DFT results

r2SCAN meta-GGA predicts that YSc6Zr2 in P-6m2 has an Y local moment of 0.29 μ_B. r²SCAN+U gives MnTa3(PO4)6 in P1 a Mn local moment of 3.34 μ_B. r2SCAN meta-GGA predicts that Cs2NaCdF6 in Fm-3m has a Cd local moment of 0.19 μ_B and a F local moment of 0.14 μ_B. r2SCAN meta-GGA predicts that CaLa2Zn2 in P4/mbm has a Ca local moment of 0.11 μ_B and a La local moment of 0.18 μ_B. r2SCAN meta-GGA predicts that Sc4MgC2S in P-6m2 has a Mg local moment of 0.08 μ_B. r2SCAN meta-GGA predicts that ScZr5Ga3 in P6_3/mcm has a Sc local moment of 0.57 μ_B. r²SCAN+U predicts that Rb2U(PO4)2 in P-3 has a U local moment of 1.70 μ_B. r²SCAN+rVV10 gives Cs2NaGdBr6 in Fm-3m a Gd local moment of 6.96 μ_B.